| Crystal | Space group | System | Functional | Remark | r2SCAN+U phonon thermal conductivity in the b direction at 300 K from the Boltzmann transport equation with one element's atomic mass changed [W/m·K] | Phonon thermal conductivity in the c direction at 300 K from the BTE with r2SCAN+U force constants and an artificial mass for one element [W/m·K] |
|---|---|---|---|---|---|---|
| MgMo2O4 (magnesium molybdenum oxide) | Fd-3m, #227 | temperature: 300, mass of: Mg, mass: 89.0 | Boltzmann equation in r2SCAN+U, with Mg's mass set to 89 | without scattering by spins | 27.24 | 27.24 |